crystal  theory  bulk over shear modulus  longitudinal sound speed [km/s]  transverse sound speed [km/s]  mean sound speed [km/s]  Debye temperature [K]  minimum lattice thermal conductivity [W/(m K)]
eldfellite-type NaVS<sub>2</sub>O<sub>8</sub>  r2SCAN+U  1.41  5.32  3.21  3.55  458  1.2